{"formula": "Ti2WCuAl8", "sg": "Amm2", "case": "substitutional gallium on the aluminum site (next to 8 Al, 1 Cu, 2 Ti and 1 W), sublattice concentration 1/24", "xc": "SevenNet-l3i5 (machine-learned potential)", "energy of substitution [eV]": 0.06}
{"formula": "L10 AuCu", "sg": "P4/mmm", "case": "substitutional germanium on the gold site, sublattice concentration 1/16", "xc": "BEEF-vdW", "remark": "doubtful: it includes the strain energy of another functional's geometry", "energy of substitution [eV]": 0.24}
{"formula": "γ-CuTi-type TiAg", "case": "substitutional lead on the titanium site, sublattice concentration 1/16", "xc": "PBEsol", "energy of substitution [eV]": 0.75}
{"formula": "calcium titanate-type MgAl2O4", "case": "substitutional zirconium on the magnesium site, sublattice concentration 1/6", "xc": "SCAN+rVV10", "remark": "doubtful: it includes the strain energy of another functional's geometry", "energy of substitution [eV]": 4.59}
{"formula": "In4Ga4As3Sb5", "sg": "Pmm2", "case": "substitutional selenium on the arsenic site (site 3 of 3), sublattice concentration 1/6", "xc": "PBEsol", "remark": "doubtful", "energy of substitution [eV]": -0.17}
{"formula": "Ta2MoGa", "sg": "P4/mmm", "case": "Sn substituting for Ga, 1 in 8", "xc": "PBEsol", "energy of substitution [eV]": 0.86}
{"formula": "SrCu2O3", "sg": "Cmmm", "case": "Ta substituting for Sr, 1 in 6", "xc": "PET-OMat-S (machine-learned potential)", "energy of substitution [eV]": 0.87}
{"formula": "RuSn2", "sg": "I4/mcm", "case": "substitutional strontium on the ruthenium site, sublattice concentration 1/8", "xc": "r2SCAN+SOC", "remark": "doubtful: it includes the strain energy of another functional's geometry", "energy of substitution [eV]": 0.91}
{"formula": "SrAl4O7", "sg": "C2/c", "case": "substitutional scandium on the aluminum site (site 2 of 2), sublattice concentration 1/8", "xc": "MACE-MPA-0 (machine-learned potential)", "energy of substitution [eV]": -0.31}
{"formula": "Hf4N5", "sg": "I4/m", "case": "substitutional phosphorus on the nitrogen site (4-fold site), sublattice concentration 1/20", "xc": "r2SCAN", "remark": "doubtful", "energy of substitution [eV]": 2.44}
{"formula": "YNiP2", "sg": "I-4m2", "case": "substitutional selenium on the phosphorus site, sublattice concentration 1/18", "xc": "HSE06", "energy of substitution [eV]": 0.13}
{"formula": "BaSi2", "sg": "P4332", "case": "Al substituting for Si, 1 in 32", "xc": "r2SCAN", "energy of substitution [eV]": 0.30}
{"formula": "HfZrSn2Se8", "sg": "P3m1", "case": "P substituting for Se (site 7 of 8), 1 in 32", "xc": "HSE06+D3(BJ)", "remark": "doubtful: it includes the strain energy of another functional's geometry", "energy of substitution [eV]": 2.44}
{"formula": "RhNi3Al4", "sg": "P4/mmm", "case": "substitutional cobalt on the nickel site (site 1 of 2), sublattice concentration 1/12", "xc": "r2SCAN", "energy of substitution [eV]": 0.38}
{"formula": "InAl3N2P2", "sg": "P3m1", "case": "substitutional gallium on the aluminum site (site 2 of 3), sublattice concentration 1/12", "xc": "PET-OMAD-S (machine-learned potential)", "energy of substitution [eV]": 1.04}
{"formula": "delafossite AgInO2", "case": "substitutional lutetium on the indium site, sublattice concentration 1/7", "xc": "PBEsol", "energy of substitution [eV]": -4.56}
{"formula": "SrCa2LaIr", "sg": "P2/m", "case": "substitutional platinum on the iridium site, sublattice concentration 1/6", "xc": "HSE06", "remark": "doubtful: it includes the strain energy of another functional's geometry", "energy of substitution [eV]": -1.20}
{"formula": "Co2Al3", "sg": "I4/mmm", "case": "substitutional manganese on the cobalt site, sublattice concentration 1/10", "xc": "mBEEF", "remark": "doubtful: it includes the strain energy of another functional's geometry", "energy of substitution [eV]": 1.39}
{"formula": "Sr2SnF8", "sg": "C2/m", "case": "substitutional germanium on the tin site, sublattice concentration 1/4", "xc": "PET-OMat-S (machine-learned potential)", "energy of substitution [eV]": 0.22}
{"formula": "GeSi3C3Sn", "sg": "Pm", "case": "substitutional bismuth on the tin site, sublattice concentration 1/4", "xc": "PBEsol+D3(BJ)", "remark": "doubtful: it includes the strain energy of another functional's geometry", "energy of substitution [eV]": 1.24}
{"formula": "CaNi4Au8", "sg": "C2/m", "case": "substitutional copper on the gold site (14-fold site), sublattice concentration 1/16", "xc": "PET-OMAD-S (machine-learned potential)", "energy of substitution [eV]": 0.22}
{"formula": "W2TiMoTe8", "sg": "Pmm2", "case": "substitutional indium on the titanium site, sublattice concentration 1/4", "xc": "optB88-vdW", "remark": "doubtful: it includes the strain energy of another functional's geometry", "energy of substitution [eV]": 2.94}
{"formula": "full-Heusler FeCo2Ga", "case": "substitutional beryllium on the iron site, sublattice concentration 1/8", "xc": "optPBE-vdW", "remark": "doubtful: it includes the strain energy of another functional's geometry", "energy of substitution [eV]": 0.13}
{"formula": "Sr3Ag9In2", "sg": "C2/m", "case": "substitutional magnesium on the indium site, sublattice concentration 1/4", "xc": "r2SCAN", "energy of substitution [eV]": 0.14}